DFT results

Compound & Theory & S(products) − S(reactants) at 298 K and 1 bar [J/(mol K)] & ZPE contribution to the enthalpy of reaction [kJ mol⁻¹] \\
\hline
reaction of Al(CH$_3$)$_3$ with CH$_3$SH to form Al(CH$_3$S)(CH$_3$)$_2$ and CH$_4$ in the gas phase & ωB97X-D3(BJ) & -22.4 & 8.2 \\
gas-phase ligand exchange ScCl3 + Si(CH3)3(N(CH3)2) → Sc(N(CH3)2)Cl2 + SiCl(CH3)3 & ωB97X-D3(BJ) & -0.3 & -0.9 \\